tetratitanium heptoxide (P1) / r²SCAN+U / root-mean-square displacement of titanium atoms along a at 298 K 0.065 Å / square root of the b-axis mean-square displacement of Ti at 298 K 0.067 Å / Ti c-axis RMS displacement at 298 K 0.066 Å / root-mean-square displacement of oxygen atoms along a at 298 K 0.075 Å / square root of the b-axis mean-square displacement of O at 298 K 0.075 Å / O c-axis RMS displacement at 298 K 0.076 Å